DFT results

With WC, we obtain for a (110) slab of Zr2AuAg (P4/mmm, no. 123) (6.5 Å thick) a work function Φ of 3.83 eV.
Calculations on MoTlOI4 (C2, no. 5) with TASK (remark: not the ground state; doubtful) yield an electron effective mass of 2.58 m_0.
With HSE12s, we obtain for the (11-20) surface of In2S3 (R-3c) (6.6 Å film) an IP of 6.90 eV.
With GGA-PBEsol, we obtain for a (11-20) slab of Zn2InSb2 (P-3m1, no. 164) (4.3 Å thick) a surface energy γ of 0.42 J m-2.
Calculations on the (10-10) surface of Mg6IrPd2 (P-3m1) (7.9 Å film) with SevenNet-l3i5 (machine-learned potential) yield a surface energy γ of 0.82 J m-2.
With r²SCAN, we obtain for Ba3Rh3Cu2IrSn6 (F222, no. 22) an E_form of -0.50 eV/atom.
With PET-OMat-S (machine-learned potential), we obtain for the neutral arsenic self-interstitial (As_i) in InGa3Al2As6 (P1, no. 1) (relative to the pure elements, supercell of 24 atoms) a ΔE_f of 2.88 eV.
Calculations on neutral antisite vanadium on the palladium sublattice (site 5 of 5) in VPd14Ga (P4/mmm, no. 123) (simulation box of 32 atoms) with HSE yield a density of states within about 0.4 eV of the Fermi energy of 0.590 states/eV per atom.
Calculations on Cr substituting for Ge in α-GeTe (R3m) (6.25% Cr) with r²SCAN yield a lattice parameter along the a axis of 4.180 Å, a c of 10.89 Å, a ⟨d_NN⟩ (dopant site, 6-fold coordination) of 2.945 Å and a volume change per atom of -1.827 %.
With HSE, we obtain for a sulfur-for-bromine substitution (S_Br) in Pb2As3O6Br (P2_1/m, no. 11) (1/4 substitution) a lattice parameter along the a axis of 8.437 Å, a lattice parameter b of 5.383 Å, a c of 10.91 Å, a ⟨d_NN⟩ (dopant site, 21-fold coordination) of 3.800 Å and a volume change per atom of -0.212 %.
With r2SCAN+rVV10, we obtain for neutral antisite rhodium on the sodium sublattice (Rh_Na) in NaRhSe2 (R-3m, no. 166) (simulation box of 28 atoms) a calculated largest spacing between adjacent energy levels near the Fermi level of 0.584 eV and a calculated HOMO-LUMO gap of 0.584 eV.
Calculations on W substituting for V in VNi2Ga (Fm-3m) (1 in 8) with r2SCAN+SOC yield a substitution energy E_sub of 1.15 eV.
Calculations on the neutral yttrium self-interstitial (Y_i) in ordered YTe0.5Se0.5 (P6_3/mmc, no. 194) (simulation box of 32 atoms) with r²SCAN yield a largest displacement magnitude among host-lattice atoms of 0.328 Å.
Calculations on a neutral cesium vacancy (V_Cs) (next to 1 H) in Cs4TeHI (I4mm, no. 107) (simulation box of 35 atoms) with r²SCAN yield a net spin magnetisation per cell of 1 Bohr magnetons and a maximum local spin moment of 0.214 Bohr magnetons.
Calculations on Cu substituting for Zn (site 3 of 3) in Zn3Mo2O9 (P21/m) (1 in 6) with r²SCAN yield a lattice parameter along the a axis of 7.753 Å, a lattice parameter b of 7.028 Å, a c of 8.377 Å, a ⟨d_NN⟩ (dopant site, 5-fold coordination) of 2.012 Å and a volume change per atom of -0.458 %.
With HSE, we obtain for Ga3AlN3As (Pm) (remark: doubtful: it includes the strain energy of another functional's geometry) an E_form of -0.45 eV/atom.
With GGA-PBEsol, we obtain for a (010) slab of Ti3Ru (Immm, no. 71) (13.3 Å thick) a work function Φ of 4.51 eV.
Calculations on RuB (Immm) with HSE yield a calculated band gap of 0.00 eV.
Calculations on a neutral W-on-Pt antisite (site 2 of 5) in WPt14Pd (P4/mmm) (32-atom cell, from the pure elements) with optB86b-vdW (remark: doubtful: it includes the strain energy of another functional's geometry) yield a ΔE_f of -0.24 eV.
Calculations on PbBi2TeSe3 (P2/m, no. 10) with MACE-MPA-0 (machine-learned potential) (remark: doubtful: it includes the strain energy of another functional's geometry) yield an E_form of -0.43 eV/atom.
Calculations on an oxygen-for-hydrogen substitution (O_H) in a sheet of LuHCl (1/8 substitution) with HSE12 yield a calculated largest spacing between adjacent energy levels near the Fermi level of 3.491 eV and a calculated HOMO-LUMO gap of 0.000 eV.
Calculations on the (101) surface of RhNi2Zn3 (P4/mmm) (8.3 Å film) with MACE-MPA-0 (machine-learned potential) yield a surface energy γ of 1.83 J m-2.
Calculations on Rh3Zn (P6_3/mmc, no. 194) with GGA-PBEsol yield a density of states within about 0.4 eV of the Fermi energy of 1.274 states/eV per atom.
With LAK, we obtain for Sc2CuAl (P4/mmm, no. 123) an E_form of -0.38 eV/atom.